rhombohedral Al1 As1 Ge8(11-26) surface (space group No. 160)
functional: r²SCAN+rVV10
surface formation energy: 1.25 J m-2

Mn4FeGe3N8 (space group P-4), double counting: fixed, bands: r2scan, kelvin: 600
functional: r²SCAN+DMFT at 600 K with a fixed double counting, paramagnetic, with an assumed rate for phonons
dc resistivity ρ at T = 600 K (DMFT): 691 micro-ohm cm
Seebeck coefficient S of the paramagnetic phase at T = 600 K from DMFT: -9 μV/K

monoclinic O4 Si1 Zn2 (space group No. 7)
functional: r²SCAN
ΔHf: -2.21 eV/atom
experiment: O4 Si1 Zn2 (R-3): formation enthalpy -1636.7 kJ/mol (298 K)

trigonal In2 Lu4 O9 (space group No. 165)
functional: DD-r²SCANH with spin-orbit coupling
calculated Eg: 5.31 eV

Mg5Zn(NO3)(OH)7F4 (space group P21)
functional: r²SCAN
mean atomic volume: 9.7 Å³/atom

tetragonal Ba2 K1 N11 Si2 V4(110) surface (space group No. 100)
functional: r²SCAN
surface formation energy: 1.44 J m-2

rhombohedral Al7 Cu2 Y3 (space group No. 166)
functional: r²SCAN
shear modulus μ: 72 GPa
modulus of elasticity in tension: 172 GPa

orthorhombic Fe1 Sc3 (space group No. 63)
functional: r²SCAN
shear modulus μ: 35 GPa
modulus of elasticity in tension: 89 GPa

Fe4O5 (space group Cmcm)
functional: r²SCANh
remark: the magnetic order is undecided
total magnetic moment per atom: 0.50 μ_B/atom

orthorhombic B4 Ta3 (space group No. 71)
functional: r²SCAN
ρ: 13.50 g/cc
signed distance to the hull of all other phases (positive above): 0 meV/atom
energy of cohesion: 7.73 eV/atom
DOS(EF): 0.24 per eV per atom
experiment: density 13.6 g/cm³ (given as specific gravity)

rhombohedral Hf2 Te3 (space group No. 148)
functional: r²SCAN+rVV10
ωp (E ∥ a): 3.26 eV
ħω_p,b: 3.26 eV
plasma frequency along the c axis: 0.78 eV
free-carrier plasma frequency along the direction where it is highest: 3.26 eV

rhombohedral Ba5 F19 Nd3 (space group No. 160)
functional: r²SCAN
mean atomic volume: 16.1 Å³/atom

tetragonal N2 Si1 Zn1 (space group No. 122)
functional: HSE
ΔHf: -0.87 eV/atom

cubic Cu1 Fe3(331) surface (space group No. 225)
functional: r²SCAN
surface formation energy: 2.27 J m-2

orthorhombic K2 Mg1 Sb1 (space group No. 63)
functional: r²SCAN
remark: the magnetic order is undecided
total magnetic moment per atom: 0.24 μ_B/atom

monoclinic Mg1 Mo2 O7 (space group No. 14), temperature: 300
functional: Boltzmann equation in the hybrid HSE06
average κL at room temperature (HSE06, BTE): 1.33 W m-1 K-1
lowest directional lattice thermal conductivity at room temperature from the Boltzmann transport equation with HSE06: 0.79 W m-1 K-1
max/min LTC anisotropy at room temperature (DFT-HSE06 + BTE): 2.17
average phonon linewidth-to-frequency ratio at room temperature from the Boltzmann transport equation with HSE06: 5.71 %
fractional contribution of the wave-like channel to κph at room temperature (BTE, HSE06 force constants): 36.11 %